Computed values

a single Ru adatom on one layer of pseudomorphic Ir on Ru(0001) by DFT-PBEsol (remark: the same calculation in r2SCAN+rVV10 missed its lab check on metal adatoms; functionals disagree on its spin; the added element's arrangement is assumed) → adsorption energy relative to the free atom (negative = bound) -5.659 eV
Ti2AlN in P63/mmc by PBEsol + Boltzmann transport (remark: the same calculation in r2SCAN missed its lab check) → ρa(673 K), phonon-limited 43.2 uOhm cm, electron-phonon resistivity at 673 K along [001] 59.3 uOhm cm, ρph,avg at 673 K (average over directions) 47.5 uOhm cm
polar orthorhombic HfO2 (space group 29) with cation-site Gd at 6.25% and compensating O vacancies on 1.56% of the O sublattice, at zero stress, single quasirandom Hf30Gd2O63 supercell without domain walls, tensor axes: 1 long axis, 3 along P (P = 0 in fluorite) by DFT (LDA) (remark: not checked against measurements) → piezoelectric coefficient e33 -1.47 C m⁻², piezoelectric coefficient e31 -1.08 C m⁻², piezoelectric coefficient e32 -1.36 C m⁻², piezoelectric coefficient e15 -0.12 C m⁻², piezoelectric coefficient e24 0.68 C m⁻²
the transition state of the gas-phase reaction Hf(N(CH3)2)3Cp + cyclo[NHSiH2NHSiH2] → Hf(cyclo[NSiH2NHSiH2])(N(CH3)2)3 + CpH, singlet path; second reactant: a molecular model of a silazane ring of two Si; surface modeled: silicon nitride by ωB97X-D3(BJ) → r(H–C) for the bond being formed 1.35 Å, Mayer bond order between the bond-forming H and C atoms 0.57
single Cr atom on a suspended 1T-PtSe2 monolayer containing a single Pt vacancy, initial adsorption site, atom arriving from below by r²SCAN+rVV10 (remark: the atom pulls one of the sheet's from its place) → atoms-in-molecules (AIM) charge on Cr 1.20 e, Hirshfeld spin moment of Cr 3.00 μ_B, total magnetic moment 2 μ_B, shortest Cr–Se interatomic distance 2.43 Å
Cl-terminated Si(001)-(2×1) except at the reaction site, reaction SiH3CH3(g) → SiH2CH3* + H* (dissociative adsorption) at the two atoms of one dimer (bare Si and bare Si), lateral cell area of 2.36 nm² by r²SCAN+rVV10 → R(Si-Si) in the transition-state geometry, new bond 2.86 Å, transition-state interatomic distance of the H–Si bond made in the reaction 1.56 Å, TS bond length of the Si–H bond that is cleaved 1.83 Å, lower bound on ν‡ (imaginary mode, absolute value) 200 1/cm
H interstitial in an amorphous Ga-Zn mixed oxide (Ga:Zn = 2:1 by moles of metal), Δμ = 0 relative to ½H2, EF = CBM, sample 2 with 168 atoms by HSE06 (relaxed in HSE06) (remark: a learned potential made the glass; not checked against measurements) → formation energy at the most stable site in charge state +1 -0.49 eV, minimum formation energy across sites in the -1 charge state, excluding non-hydride configurations at -1 0.20 eV
polar orthorhombic (Pca21) HfO2 with Ba on 3.12% of the cation sites and compensating vacancies on 1.56% of the O sites, (111) film at +3% biaxial strain, one quasi-random Hf31BaO63 cell, uniform polarization reversal with oxygen crossing the cation planes, through Pbcm by r²SCAN+rVV10 (remark: not checked against measurements) → polarization switching barrier 176.1 meV per formula unit, energy of the switched state referenced to the as-built state, dopants staying on the same sites 1.2 meV per formula unit, ferroelectric polarization Ps along c, half of the total reversal 2P_s 73.2 μC/cm2, Ps (⊥ film plane) 41.2 μC/cm2
reaction MoOCl4* + H* → MoOCl3* + HCl* on Si-terminated Mo3Si(110) by r²SCAN+rVV10//rev-vdW-DF2 (remark: the same calculation in rev-vdW-DF2 missed its lab check; the saddle is only one stage's, and another may be higher; DFT didn't follow the whole path) → ETS − EIS, with the reactants adsorbed separately as the initial state 1.12 eV
gas-phase dissociative ionization e⁻ + Te(NMe2)2 → Te(NMe2) + NMe2⁺ + 2 e⁻ by ωB97M-V//ωB97X-D3(BJ) (remark: not checked against measurements; a ground state's spin is unsure; the ion is taken intact, though it has a lower isomer) → thermochemical onset at 0 K 10.55 eV
gaseous SiBr3I, 10 Pa in 100 Pa of N2 by unimolecular rate theory on CCSD(T)//PBE0-D3(BJ) (remark: the same calculation in ωB97M-V missed its lab check on main-group rates) → log10 of the upper-bound overall first-order rate of one-step unimolecular decomposition in s⁻¹ at 100 °C -23.6, log10 of the upper-bound overall first-order rate of one-step unimolecular decomposition in s⁻¹ at 200 °C -15.6, log10 of the upper-bound overall first-order rate of one-step unimolecular decomposition in s⁻¹ at 300 °C -10.5, log10 of the upper-bound overall first-order rate of one-step unimolecular decomposition in s⁻¹ at 400 °C -7.1, conservative (lower-bound) decomposition temperature, total one-step unimolecular rate of 0.01 s⁻¹ 645 °C
4H-SiC, cobalt substitutional on silicon, 4H polytype, Si(h) site, q = +1, no phonon-carrier scattering, directionally averaged by r²SCAN + T-matrix and Boltzmann transport (remark: this method missed its lab check on dopants that give free carriers; the defect's scattering is probably a little low) → defect density threshold for 10% suppression of κph at room temperature 6.8e+18 cm^-3, defect density threshold for 50% suppression of κph at room temperature 1.3e+20 cm^-3